When Hg2Zn2Se3Te [Cm] (-1.2% (001) biaxial strain) is calculated with r2SCAN, the energy relative to the unstrained cell is 1.733 meV/atom and the mean in-plane stress, positive in tension is -0.849 GPa.

When GeSi3 [I-42d] (uniaxially strained by -1.5% along [100]) is calculated with Tersoff (force field), the energy relative to the unstrained cell is 1.437 meV/atom and the uniaxial stress, positive in tension is -1.466 GPa.

We ran vdW-DF-C09 on CdZn2STe2 [I-4m2] (ε = +3% along [001], all other strain components zero) and found that its energy relative to the unstrained cell is 5.463 meV/atom and its uniaxial stress, positive in tension is 2.119 GPa.

We ran r2SCAN on AlBP2 [R3m] ([1-100]–[0001] shear strain: +1.2%) and found that its energy relative to the unstrained cell is 0.491 meV/atom and its shear stress is 0.819 GPa.

When Pb3CdTe4 (lead cadmium telluride) [Pmmm] (+1% (001) biaxial strain) is calculated with r2SCAN, the energy relative to the unstrained cell is 1.735 meV/atom and the mean in-plane stress, positive in tension is 0.824 GPa.

We ran LDA on α-SnSe (uniaxially strained by +0.8% along [100]) and found that its energy relative to the unstrained cell is 0.299 meV/atom and its uniaxial stress, positive in tension is 0.459 GPa.

When SrAl2C2 (strontium aluminum carbide) [P-3m1] (-1% (0001) biaxial strain) is calculated with r2SCAN, the energy relative to the unstrained cell is 2.834 meV/atom and the mean in-plane stress, positive in tension is -3.198 GPa.

We ran PBEsol on Zn3S2Te [I-4m2] (-1.5% uniaxial strain along [001]) and found that its energy relative to the unstrained cell is 0.789 meV/atom and its uniaxial stress, positive in tension is -0.714 GPa.

We ran r²SCAN+D3(BJ) on AgNCO [P21/m] (uniaxially strained by -1.5% along [100]) and found that its energy relative to the unstrained cell is 0.286 meV/atom and its uniaxial stress, positive in tension is -0.428 GPa.

We ran r²SCAN+D3(BJ) on LaCu2BiO2Se2 [P4mm] (+1.5% biaxial strain in the (100) plane) and found that its energy relative to the unstrained cell is 3.716 meV/atom and its mean in-plane stress, positive in tension is 2.242 GPa.

We ran PBEsol on orthorhombic LaLuO3 (uniaxially strained by +1% along [100]) and found that its energy relative to the unstrained cell is 0.868 meV/atom and its uniaxial stress, positive in tension is 1.944 GPa.

We ran PET-MAD-S 1.6 (machine-learned potential) on intermetallic V2In [I4/mmm] ((001) plane strained biaxially by -3%, remaining dimensions unchanged) and found that its energy relative to the unstrained cell is 30.87 meV/atom and its mean in-plane stress, positive in tension is -11.22 GPa.